PBEsol gives RbAgH₂Br₄ (I222) a formation energy from the elements of -0.77 eV/atom.
PBEsol predicts that Ga3AlSb2As2 (Fmm2) has a lowest zone-centre optic mode frequency (negative when imaginary) of 61.76 cm⁻¹.
r2SCAN gives GaInNAs (Pmn2₁) (ε_biax = -3% in the (001) plane, all other strains zero) (remark: without LO-TO splitting) a highest Γ-point phonon frequency of 611 cm⁻¹.
PBEsol gives PbMg₄SeTe₄ (I4/mmm) (at 2 GPa) (remark: without LO-TO splitting) a highest Γ-point phonon frequency of 230 cm⁻¹.
PBEsol predicts that Cd₃PbSn₂Se₄Te₂ (C2) (remark: doubtful: it relaxed to a cell whose proportions differ from the given one's by over 8%) has a cell volume per atom of 26.2 Å3/atom.
r2SCAN predicts that K₂YO₆I (Fm3̄m) (remark: without LO-TO splitting) has a highest Γ-point phonon frequency of 797 cm⁻¹.
PBEsol gives Sr₂NiAl (R3m) an elastic constant C13 of 12.53 GPa, an elastic constant C33 of 28.86 GPa, an elastic constant C44 of 5.12 GPa, a Poisson's ratio νH in the Hill approximation of 0.391, an aggregate compressional wave velocity VP of 3.008 km s⁻¹ and a polycrystalline shear wave velocity of 1.274 km s⁻¹.
MACE-MPA-0 (machine-learned potential) predicts that MgHg4Se2Te3 (R3m) has a VRH shear modulus G of 13.61 GPa, a Young's modulus (Voigt–Reuss–Hill average) of 36.32 GPa, an elastic constant C11 of 60.84 GPa, an elastic constant C12 of 28.58 GPa, an elastic constant C13 of 21.98 GPa and an elastic constant C33 of 61.95 GPa.
SG4 gives Sr3AlIn2 (P4/mmm) a formation energy from the elements of -0.30 eV/atom.
r²SCAN+rVV10 predicts that Ni₃Ge (P6₃/mmc) (ε_[11̄00] = -1.2%, uniaxial) has a density of states within about 0.2 eV of the Fermi energy of 0.670 states/eV per atom, a ΔE vs. the undeformed cell of 1.289 meV per atom and a uniaxial stress (tension positive) of -3.117 GPa.
PBEsol predicts that ordered In₀.₄Ga₀.₄Al₀.₂P (I4̄m2) has a formation energy from the elements of -0.34 eV/atom.
PBEsol predicts that InGa₅As₃Sb₃ (P3m1) (+1.6% equibiaxial strain in (0001)) (remark: without LO-TO splitting) has a highest Γ-point phonon frequency of 249 cm⁻¹.